DFT results

crystal  symmetry  case  theory  directionally averaged lattice thermal conductivity κ$_{l}$ at room temperature from the phonon BTE with PBEsol force constants [W/(m·K)]  lattice thermal conductivity along the least conductive direction at room temperature (BTE, PBEsol) [W/(m·K)]  κ$_{L}$,max/κ$_{L}$,min at room temperature from the PBEsol phonon BTE  average fractional linewidth Γ/ω at room temperature from the phonon BTE with PBEsol force constants [%]  coherence fraction κ$_{C}$/κ$_{L}$ at room temperature (PBEsol, BTE) [%]
orthorhombic Ca$_{2}$SiSe$_{4}$  #62  temperature: 300  Boltzmann equation in PBEsol  1.70  1.06  2.21  2.10  13.00
rhombohedral Zn$_{3}$BeS$_{4}$  #160  temperature: 300  Boltzmann equation in PBEsol  21.45  19.58  1.14  0.93  1.91